DFT results

Q: What does r²SCAN+rVV10 give for single N atom on free-standing 1L h-BN with a single B vacancy rimmed by 3 substitutional O atoms (remark: not checked against measurements)?
A: The further energy gain over its best ordinary site (at a site where it displaces an atom of the sheet, at coarser settings) is 0.56 eV.